Calculated properties

- gas-phase dissociation SnMe3(SMe) → SnMe3 + SMe: ωB97M-V//ωB97X-D3(BJ) (remark: not checked against measurements) bond strength (BDE, 0 K) 3.08 eV
- gas-phase dissociation NMe2Pr → CH3NCH2CH2CH3 + CH3, parent molecule: N,N-dimethylpropylamine: r²SCAN-D4//ωB97X-D3(BJ) (remark: not checked against measurements) bond strength (BDE, 0 K) 2.85 eV